DFT results

| compound | case | method | remark | minimum He ion energy to give the threshold recoil [eV] | minimum Ne ion energy to give the threshold recoil [eV] | minimum Ar ion energy to give the threshold recoil [eV] | minimum Kr ion energy to give the threshold recoil [eV] | minimum Xe ion energy to give the threshold recoil [eV] | minimum electron energy to give the threshold recoil [keV] |
|---|---|---|---|---|---|---|---|---|---|
| clean Al(110) + 17.8 O/nm² | recoil ejection of O from the surface, O recoil perpendicular to and away from the surface, outermost site, 2 O–Al surface bonds, cell area 0.90 nm², 0 K | r2SCAN molecular dynamics | this method missed its lab check on differences between elements' cohesive energies; from the kinematics of one elastic head-on hit from behind, so not a sputtering threshold | 16.4 | 10.6 | 12.8 | 19.5 | 27.1 | 71.5 |
| clean GaSb(110) surface | recoil ejection of Sb from the surface, Sb recoil perpendicular to and away from the surface, outermost site, 3 Sb–Ga surface bonds, cell area 1.58 nm², 0 K | r2SCAN molecular dynamics | not checked against measurements; from the kinematics of one elastic head-on hit from behind, so not a sputtering threshold | 62.6 | 15.8 | 10.4 | 7.98 | 7.72 | 325 |
| HF-modified H-Si(111) (originally one H on each top Si, 3.5 HF/nm² added) | recoil ejection of F from the surface, F atom 0.28 Å below the topmost atom, with 1 F-Si bond to the surface, recoil along the outward surface normal, 1.15 nm² cell, 0 K | r2SCAN molecular dynamics | this method missed its lab check on differences between elements' cohesive energies; may be off, as the trajectory didn't conserve energy well; from the kinematics of one elastic head-on hit from behind, so not a sputtering threshold | 7.89 | 4.54 | 5.19 | 7.53 | 10.3 | 37.9 |